r²SCAN+rVV10 shifted to the HSE06 gap gives ordered Cs0.5Na0.5MgP (space group P4mm, tetragonal) a calculated energy difference ΔE (absorption onset minus band gap) of 0.11 eV, an absorption threshold for vertical transitions at α = 10 μm⁻¹ of 2.62 eV, a direct absorption coefficient at 589 nm of 2.6 per μm and an ideal solar cell efficiency for a 0.5 μm thick absorber with direct absorption only of 22.1 %.
DFT-r2SCAN predicts that Hg1 O2 Pt1 (space group R-3m, rhombohedral) has a density of states at the Fermi level with spin-orbit coupling of 0.35 per eV per atom.